Calculated properties

PBEsol on rescaled r2SCAN geometries run on hexagonal gallium nitride in P6_3mc, #186, cleavage fracture on a (10-10) plane decorated with P_N substitutional defects, WZ phase, P coverage of the plane 1.51 nm⁻² = 1 per 4 primitive surface cells, cell charge q = 0, interlayer distance at the cut 1.84 Å, both surfaces Ga–N terminated (remark: not checked against measurements) finished: change in the work of rigid separation from the pure host value, per phosphorus atom = -1.12 eV, maximum traction under rigid separation (estimated at the r2SCAN peak-traction opening) = 34.5 GPa, relative change in cohesive strength vs. the pure crystal (estimated at the r2SCAN peak-stress separation) = -4.2 %